{"formula": "PbZn4Se5", "sg": "I4/mmm", "xc": "DFT-LDA", "remark": "doubtful: it includes the strain energy of another functional's geometry", "ΔE_f [eV/atom]": -0.32}
{"formula": "cubic PtNi3Al4", "sg": "No. 229", "xc": "LAK", "density of electronic states g(E) within roughly 0.2 eV on either side of the Fermi level [states/eV per atom]": 0.399}
{"formula": "YCu2BiO2Se2", "sg": "Cm", "xc": "HSE06 hybrid DFT", "ΔE_f [eV/atom]": -1.46}
{"formula": "orthorhombic W3MoO12", "sg": "No. 25", "case": "ε_biax = -1% in the (010) plane", "xc": "SevenNet-l3i5 (machine-learned potential)", "volume per atom [Å³ per atom]": 14.3}
{"formula": "trigonal TaW3SSe7", "sg": "No. 156", "case": "-1.5% axial strain in the [11-20] direction", "xc": "vdW-DF-cx", "density of electronic states g(E) within roughly 0.4 eV on either side of the Fermi level [states/eV per atom]": 0.202}
{"formula": "trigonal LaTiAl2O6", "sg": "No. 164", "xc": "r2SCAN meta-GGA", "remark": "doubtful: it includes the strain energy of another functional's geometry", "ΔE_f [eV/atom]": -3.18}
{"formula": "rhombohedral BaSrRhGe", "sg": "No. 160", "case": "ε_biax = -1% in the (0001) plane", "xc": "SG4", "volume per atom [Å³ per atom]": 33.5}
{"formula": "tetragonal MgSn5O6", "sg": "No. 99", "case": "ε_biax = +1% in the (001) plane", "xc": "r²SCAN+D3(BJ)", "lattice constant a [Å]": 3.858, "length of lattice vector c [Å]": 14.09, "density ρ [g/cm3]": 5.651, "average nearest-neighbour interatomic distance [Å]": 2.165, "shortest Mg nearest-neighbour distance [Å]": 1.973, "longest Mg–neighbour distance in the first coordination sphere [Å]": 1.973}